crystal  symmetry  system  functional  distance from S to its nearest atom (at the core, charge -1) [Å]  Löwdin charge of S (at the core, charge -1) [e]  distance of its best site from the core's centre (charge -1) [Å]  excess Voronoi volume of its best site in the clean core (charge -1) [%]
gallium antimonide GaSb  F-43m  sulfur on the antimony sublattice at the Sb-core 30° Shockley partial dislocation, Burgers vector 1/6⟨112⟩, line along ⟨110⟩, glide plane (111), core structure: glide set, with its core atoms paired along the line, one defect per 17.3 Å of line  r²SCAN  2.37  -0.20  1.2  8.0